compound & space group & functional & result & measured \\
\hline
CrSb2O6 & C2/c & r2SCAN+U & calculated least direct gap 2.48 eV & - \\
TlInSe2 & R-3m & HSE06 & calculated least direct gap 1.07 eV; calculated band gap with spin-orbit coupling 0.42 eV & TlInSe2 (I4/mcm): band gap 1.22 eV (single crystal, 300 K, indirect); TlInSe2 (TlSe type, I4/mcm): smallest direct gap 1.36 eV (single crystal, forbidden direct transition fit, optical absorption) \\
tetragonal CdF$_3$Rb & - & HSE06 & calculated least direct gap 5.28 eV & - \\
CaSrTe$_2$ & #166 & HSE06 & calculated least direct gap 3.35 eV & - \\